crystal, space group, functional, remark, formation enthalpy [eV atom⁻¹]
AgAsSe, P-3m1, PBEsol, -, 0.10
ordered NiGa₀.₅Al₀.₅, "Fm3̄m, cubic", LDA, -, -0.56
Ag₂In₃LiO₆, "C2/m, monoclinic", optB88-vdW, doubtful: it includes the strain energy of another functional's geometry, -1.43
F₆MnTi, "R3̄, rhombohedral", AM05, -, -3.02
AuSi₂Y₂Zn, "P6̄m2, hexagonal", PBEsol, -, -0.78
ScCu4Cd, F-43m, PBEsol, -, -0.25
LuMgNS, "P4/mmm, tetragonal", r²SCAN, -, -1.60
PbFCl-type FISr, -, SCAN+rVV10, -, -3.28
NiPtW₂, "Pmm2, orthorhombic", MS-B86bl, -, -0.11
CuIn₃Mg₃Ni₂, "P6̄2m, hexagonal", MACE-MPA-0 (machine-learned potential), -, -0.10
Al₃As₃Ga₄P₄, "R3m, rhombohedral", LDA, doubtful: it includes the strain energy of another functional's geometry, -0.43
CaAuRuSi2, I-4m2, HSE06, -, -0.58
AgCuGa₂Zr₈, "P422, tetragonal", HSE06, -, -0.25
Pt₃Se₄Te₂, "P3̄m1, trigonal", HSE06, doubtful: it includes the strain energy of another functional's geometry, -0.45
AsLaMgO, "P4/nmm, tetragonal", SevenNet-0 (machine-learned potential), -, -2.04
As₄GeMg₂Si, "I4̄, tetragonal", PBEsol, -, -0.26
S₃Se₂Sn₆Te, "Cm, monoclinic", BLYP, doubtful: it relaxed to a cell whose proportions differ from the given one's by over 8%, -0.38
Cu₂NiW, "P4mm, tetragonal", r²SCAN, -, 0.13
Fr2CuAgTiS4, C222, r²SCAN, -, -1.21
Zr2PdBi3, P-4m2, PET-MAD-S 1.6 (machine-learned potential), -, -0.40
AlGaNa₂Te₄, "I4̄2m, tetragonal", SevenNet-l3i5+D3(BJ) (machine-learned potential), -, -0.65
Al₃MgSr, "I4̄m2, tetragonal", PBEsol, -, -0.19
P₂ScTa, "I4₁/amd, tetragonal", r²SCAN+SOC, -, -1.13
Cs4AuBr2Cl, P2/m, PET-MAD-S 1.6 (machine-learned potential), -, -1.70